First-principles data

r2SCAN predicts that lanthanum diantimonide in C2/m has a total magnetic moment per atom of 0.00 Bohr magnetons per atom.